Simulation summary

We ran HSE06 on a germanium–vacancy defect pair (GeSi–VO) in α-quartz silicon(IV) oxide (P3_221) (charge -1, spin 1/2, about C1 symmetry, nucleus: O with 1 Si at 1.58 Å and 1 Ge at 1.84 Å, 1.84 Å from the atom with the most spin) (remark: a lower, rearranged state exists) and found that its isotropic ¹⁷O hyperfine coupling a is -26.8 MHz, its axial ¹⁷O hyperfine coupling b (A∥ = a + 2b) is -3.93 MHz, its quadrupole coupling eQVzz/h of ¹⁷O is -5.47 MHz, its field-gradient asymmetry η is 0.38, its net spin on the atom (in its Voronoi cell) is 0.024 electrons and its net s spin on the atom (in its PAW sphere) is 0.003 electrons. We ran ωB97M-V//ωB97X-D3(BJ) on the formation of the IrO(OH)⁺/O⁻ ion pair in electron collisions with free IrO2(OH) molecules (remark: not checked against measurements; unsure, as CCSD(T) disagrees) and found that its thermochemical threshold energy at 0 K is 12.48 eV. We ran r2SCAN-D4//ωB97X-D3(BJ) on SiBr⁺ formation from gas-phase SiBrI (e⁻ + SiBrI → SiBr⁺ + I + 2e⁻) (remark: not checked against measurements) and found that its thermochemical threshold energy at 0 K is 10.35 eV. We ran ωB97X-D3(BJ) on the gas-phase addition of H2 to MoOCl3 to form MoH(OH)Cl3 and found that its reaction entropy at 298 K and 1 bar is -118.8 J/(mol K) and its zero-point contribution to the reaction enthalpy is 21.1 kJ/mol. We ran r2SCAN on r2SCAN+rVV10 geometries on an F atom (in BF2; bonded to B; one of 2 alike) of reacted BF3 (split into BF2 (on Si) and F (on Si)) on clean NiSi(010) surface (indexed in Pnma with b as the shortest axis) (coverage 0.89 per nm²) (remark: the thin slab distorts; the surface is metastable, as it has a lower form; other products may be lower) and found that its Bader charge of F (ground state) is -0.85 e, its Bader charge of F (with the core hole, counting its charge) is -0.06 e and its adsorbate's gain of Bader electrons with the core hole (which overstates the charge transfer) is 0.57. When SiMe3Cl adsorbed on fluorinated α-Al2O3(0001), with 15.3 bridging F per nm² (coverage 0.73 per nm², intact) is calculated with ωB97M-V//r2SCAN+rVV10 (remark: not checked against measurements), the adsorption energy (negative if bound) is -0.36 eV. When an isolated Zr⁰–Zr⁰ atom pair (lowest electronic state found, head-on collision, by centre-of-mass energy) is calculated with scalar-relativistic Hartree-Fock (remark: not checked against measurements), the distance of closest approach (at 3000 eV) is 0.4665 Å. When CF3CF2CHOH⁺ formation from gas-phase C2F5CH2OH (e⁻ + C2F5CH2OH → CF3CF2CHOH⁺ + H + 2e⁻) (parent molecule: 2,2,3,3,3-pentafluoro-1-propanol) is calculated with r2SCAN-D4//ωB97X-D3(BJ), the thermochemical threshold energy at 0 K is 12.07 eV. We ran PBEsol on r2SCAN+rVV10 geometries on a wurtzite ZnO (11-20) slab model (space group P63mc, 10 cation layers, no substrate) (with 3 H2O taken up on each face per 29 Å² cell) (remark: the same calculation in r2SCAN+rVV10 missed its lab check) and found that its surface energy (mean of both faces, relative to the crystal and free H2O at 0 K) is -0.66 J/m2 and its energy change from the bare film (per H2O taken up, negative if favorable) is -1.033 eV. When lanthanum interstitial in amorphous SiOCN with 11% hydrogen (charge +2, Fermi level at mid-gap, mean over cells' lowest sites) is calculated with DD-PBE0 on r2SCAN geometries (remark: not checked against measurements; the glass is a bond-switching model; charge or spin leaves the guest in some cells), the solution energy (against a free La atom) is -4.28 eV. We ran r2SCAN-D4//ωB97X-D3(BJ) on gaseous Al(vinyl)3 (name: trivinylaluminium) (remark: not checked against measurements) and found that its vertical ionization energy is 9.15 eV, its adiabatic ionization energy is 8.53 eV, its adiabatic electron affinity is 0.50 eV and its anion vertical detachment energy is 1.08 eV. When an In atom (bonded to 5 O; 3.77 Å from the defect) at interstitial H (charge -1; as a hydroxyl; nearest metals In at 2.6 Å, In at 2.7 Å, In at 3.0 Å, Zn at 3.0 Å and In at 3.2 Å) in amorphous In-Ga-Zn oxide (In:Ga:Zn = 4:2:3) is calculated with LAK on r2SCAN geometries (remark: such values missed their lab check, which had only other elements; a learned potential made the glass; metals trap two of the electrons, and in HSE06 such forms are almost never as stable as charge +1), the quadrupole coupling C_Q of ¹¹⁵In is 121 MHz. We ran r2SCAN+rVV10 on a short-circuited RuO2(100)/ZrO2(001)/RuO2(100) capacitor with a polar Pca2_1 film and O-terminated electrodes (8 cation planes thick, rutile RuO2 strained to fit the film, abrupt single-domain model, polarization counted from cubic fluorite, polarity named as it started) (remark: not checked against measurements; the film's middle turned into the tetragonal phase; an electrode reconstructed; sensitive to spin) and found that its electric displacement field in the film's middle is 2.9 μC/cm². When substitutional oxygen (OC) in carbon (Fd-3m) (charge +2, no free-carrier scattering) is calculated with r2SCAN + T-matrix and Boltzmann transport (remark: this method missed its lab check on dopants that give free carriers), the lattice thermal conductivity at 300 K (1e17 defects/cm³) is 2330 W/(m K), the lattice thermal conductivity at 300 K (1e18 defects/cm³) is 2230 W/(m K), the lattice thermal conductivity at 300 K (1e19 defects/cm³) is 1720 W/(m K), the lattice thermal conductivity at 300 K (1e20 defects/cm³) is 763 W/(m K) and the lattice thermal conductivity at 300 K (1e21 defects/cm³) is 281 W/(m K). When In2S3 (monolayer, structure type α-In2Se3) (at +2% biaxial strain, relaxed from a polar start, fourfold metal below and sixfold above) is calculated with PBEsol (remark: not checked against measurements), the lattice constant is 3.938 Å, the thickness between its outer atomic planes is 6.25 Å, the height of the middle anion above the metals' mean is 0.405 Å, the out-of-plane 2D polarization (positive upward) is -12.96 pC/m, the electrostatic potential step (vacuum above minus below) is -1.464 V and the mean in-plane 2D stress (positive if tensile) is 2.05 N/m. When an O atom (bonded to 2 Hf at 2.09 to 2.31 Å, 1 Ti at 2.19 Å and 1 La at 2.34 Å; bonded to the added La; 2.1 Å into the amorphous HfO2 from the electrode's outer plane) at La on Hf's site (2.9 Å into the amorphous HfO2 from the electrode's outer plane) in a stack of MIM capacitor with TiN(001) electrodes, amorphous HfO2 and amorphous SiO2 dielectrics and 1.7 added O per nm² is calculated with PBEsol ΔSCF on r2SCAN geometries (remark: atoms' shifts narrowly missed their lab check; one small model of the interface; includes a wider rearrangement of the stack), the core-level O 1s binding-energy shift (relative to the same atom without the defect) is -0.42 eV, the initial-state part of the O 1s shift (relative to the same atom without the defect) is -0.40 eV and the final-state (screening) part of the O 1s shift (relative to the same atom without the defect) is -0.02 eV. We ran PBE0-D3(BJ) on the gas-phase reaction Mg(NEt2)2 → MgH(NEt2) + EtN=CHMe (remark: not checked against measurements) and found that its reaction enthalpy at 298 K is 138.6 kJ/mol and its reaction entropy at 298 K and 1 bar is 180 J/(mol K). When the scandium platinum silicide Sc5Pt9Si7 (P-6) (r2SCAN structure) is calculated with r2SCAN with spin–orbit coupling + Boltzmann transport with a constant mean free path (remark: not checked against measurements), the transverse orbital magnetoresistance Δρ/ρ (averaged over three axes, with field times mean free path at 100 T nm) is 1.3 %, the transverse orbital magnetoresistance Δρ/ρ (averaged over three axes, with field times mean free path at 1000 T nm) is 54 %, the longitudinal orbital magnetoresistance Δρ/ρ (averaged over three axes, with field times mean free path at 100 T nm) is 0.71 % and the longitudinal orbital magnetoresistance Δρ/ρ (averaged over three axes, with field times mean free path at 1000 T nm) is 24 %. When a nitrogen interstitial defect (N_{i}) in 4H-carborundum (net spin 1 μB at charge +2 and 0 μB at charge +1) is calculated with HISS, the mass-weighted displacement ΔQ between the charge states (+2/+1) is 0.92 amu^½ Å and the largest displacement of an atom between the charge states (+2/+1) is 0.09 Å. We ran r2SCAN on an O atom (bonded to 1 In and 3 Zn; 3.73 Å from the defect) at interstitial H (charge -1; as H on metal; nearest metals Zn at 1.8 Å, In at 1.9 Å, Zn at 2.0 Å, Zn at 3.0 Å and In at 3.1 Å) in amorphous oxide of In and Zn in the atomic ratio 1:1 (remark: not checked against measurements; a learned potential made the glass; it may ionize in a larger cell; usually not the lowest form at this charge; without the cell's charged background, about 0.2 eV higher per unit of positive charge; with the core hole its sign may differ) and found that its initial-state O 1s binding-energy shift (relative to its element's mean in the defect-free film) is -0.46 eV and its initial-state O 1s binding-energy shift (relative to the same atom without the defect) is -0.06 eV. When the gas-phase dissociative ionization e⁻ + HfCp(NMe2)2 → Hf(NMe2)2⁺ + Cp + 2 e⁻ is calculated with r2SCAN-D4//ωB97X-D3(BJ) (remark: not checked against measurements), the thermochemical threshold energy at 0 K is 9.83 eV. We ran rev-vdW-DF2 on SiH2N(C(CH3)(NCH3))(CH3) adsorbed on Sc/Si-terminated ScSi(010) (axes c < a < b) (remark: the program warned about an electronic state) and found that its shortest bond from adsorbate N to surface Sc is 2.25 Å, its shortest bond from adsorbate Si to surface Sc is 2.73 Å, its shortest bond from adsorbate Si to surface Si is 2.85 Å, its shortest bond from adsorbate H to surface Sc is 2.22 Å, its longest C-N bond length within the adsorbate is 1.48 Å and its C-C bond length within the adsorbate is 1.51 Å. We ran RPBE//rev-vdW-DF2 on an adlayer of MoCp on Si-terminated Mo3Si(110) (2.03 nm² cell) (remark: not checked against measurements) and found that its mean formation energy per adsorbate (0.5 per nm², against Mo(s), CH4(g) and H2(g)) is 5.48 eV, its mean formation energy per adsorbate (1.0 per nm², against Mo(s), CH4(g) and H2(g)) is 5.54 eV, its mean formation energy per adsorbate (1.5 per nm², against Mo(s), CH4(g) and H2(g)) is 5.59 eV, its mean formation energy per adsorbate (2.0 per nm², against Mo(s), CH4(g) and H2(g)) is 5.60 eV, its mean formation energy per adsorbate (3.0 per nm², against Mo(s), CH4(g) and H2(g)) is 6.07 eV and its mean formation energy per adsorbate (3.4 per nm², against Mo(s), CH4(g) and H2(g)) is 6.33 eV. We ran PBEsol on polar orthorhombic HfO2 (space group 29) with cation-site Mg at 3.12% and compensating O vacancies on 1.56% of the O sublattice ((111) film at -3% biaxial strain, one quasi-random Hf31MgO63 cell) (remark: not checked against measurements) and found that its lattice constant a is 5.154 Å, its lattice constant b is 4.973 Å and its lattice constant c is 5.007 Å. We ran r2SCAN+rVV10 + harmonic transition-state theory on rescaled rev-vdW-DF2 geometries and vibrations on outward diffusion of O at the Al-terminated θ-CuAl2(001) surface (the most weakly bound atom of an adsorbed layer of 5.5 O atoms/nm² (4 per cell), with the others left on the surface, from its most stable site up to 2.15 Å deep to that on the surface) (remark: not checked against measurements) and found that its log10 of the rate constant in s⁻¹ (200 °C) is 2.1, its log10 of the rate constant in s⁻¹ (300 °C) is 4.0 and its log10 of the rate constant in s⁻¹ (400 °C) is 5.3. We ran r2SCAN with semicore states on an In atom (bonded to 5 O at 2.07 to 2.19 Å) in amorphous In-Ga-Zn oxide (In:Ga:Zn = 5:1:6) (defect-free, quenched sample 3) (remark: such values missed their lab check, which had only other elements; a learned potential made the glass) and found that its quadrupole coupling C_Q of ¹¹⁵In is 179 MHz. When the reaction NO* → N* + O* on Ru(0001) is calculated with r2SCAN+rVV10//rev-vdW-DF2 (remark: not checked against measurements), the reaction energy (each species adsorbed separately) is -2.66 eV. We ran rev-vdW-DF2//r2SCAN+rVV10 on H2O2 on the Si(100)-(2×1):Cl surface, one Cl on every dimer atom (coverage 0.85 per nm², intact) (remark: not checked against measurements; at best metastable, as a reacted form is lower in r2SCAN+rVV10) and found that its adsorption energy (negative if bound) is -0.17 eV. When Zr5SiSb3 (P6_3/mcm) (r2SCAN structure) is calculated with HSE06 + Boltzmann transport with a constant relaxation time (remark: the same calculation in r2SCAN missed its lab check on Hall coefficients for a constant mean free path), the ordinary weak-field Hall coefficient at 295 K (negative if electron-like) (field along a) is -29.4 ×10⁻¹⁰ m³/C, the ordinary weak-field Hall coefficient at 295 K (negative if electron-like) (field along c) is -15.9 ×10⁻¹⁰ m³/C and the ordinary weak-field Hall coefficient at 295 K (negative if electron-like) (averaged over directions) is -24.9 ×10⁻¹⁰ m³/C. We ran detailed balance with unit sticking on r2SCAN+rVV10//rev-vdW-DF2 on NH3 adsorbed on Si-terminated ZrSi2(021) (axes c < a < b) (remark: the same calculation in rev-vdW-DF2 missed its lab check on binding energies) and found that its log10 of the desorption rate constant in s⁻¹ (200 °C) is 6.0, its log10 of the desorption rate constant in s⁻¹ (300 °C) is 7.6 and its log10 of the desorption rate constant in s⁻¹ (400 °C) is 8.8. We ran HSE06 on r2SCAN geometries on a Zn atom (bonded to 4 O at 1.90 to 2.10 Å) in amorphous In-Ga-Zn oxide (In:Ga:Zn = 1:3:2) (defect-free, quenched sample 3) (remark: such values missed their lab check; a learned potential made the glass) and found that its quadrupole coupling C_Q of ⁶⁷Zn is 15.3 MHz. We ran r2SCAN ΔSCF on amorphous In-Ga-Zn-O (In:Ga:Zn = 1:1:4) (defect-free) (remark: such values missed their lab check; a learned potential made the glass) and found that its change in the mean binding-energy difference O 1s less Ga 2p (relative to crystalline β-Ga2O3, mean over 4 quenched samples) is -0.26 eV, its change in the mean binding-energy difference O 1s less Ga 2p (relative to crystalline β-Ga2O3, lowest of 4 quenched samples) is -0.42 eV, its change in the mean binding-energy difference O 1s less Ga 2p (relative to crystalline β-Ga2O3, highest of 4 quenched samples) is -0.17 eV, its scatter (1σ) of the change in the mean binding-energy difference O 1s less Ga 2p (over 4 quenched samples) is 0.12 eV, its change in the mean binding-energy difference O 1s less In 3d (relative to crystalline In2O3, mean over 4 quenched samples) is 0.15 eV and its change in the mean binding-energy difference O 1s less In 3d (relative to crystalline In2O3, lowest of 4 quenched samples) is 0.05 eV.